Calculated properties

Calculations on Ga solute substituting for Ir at the edge dislocation with Burgers vector 1/2⟨110⟩ in Ir (space group Fm-3m) (b = 1/2⟨110⟩, line direction ⟨112⟩, slip plane (111), defect spacing of 9.4 Å along the line) with PBEsol (remark: the same calculation in r2SCAN missed its lab check in other metals) yield a binding energy to the dislocation (positive if they attract) of 0.67 eV.